Simulation summary

Be4CdTe5 (space group I-4m2) was studied in PET-OMat-S (machine-learned potential), where its ΔEf equals -0.36 eV per atom.

Within PBEsol+D3(BJ), Cd₄S₃Te (space group Pmn2₁, No. 31) is found to have a ΔEf of -0.55 eV per atom.